bare (100) face of TiN, reaction 4 PC8H18O3* → P2C16H34O5* + PC8H19O3* + PC8H17O3* + H2O* at a full inhibitor layer of octylphosphonic acid (bound by OctPO3H2 → PC8H18O3* + ½ H2; 5.0 per nm²), 1.78 nm² supercell; r2SCAN+rVV10 (remark: other bonds change too; the saddle may be that of another motion); dTS(P–O) of the bond cleaved in the reaction 2.91 Å; TS imaginary frequency (lower bound) 89 cm⁻¹; zero-point energy (ZPE) correction to the activation barrier -0.04 eV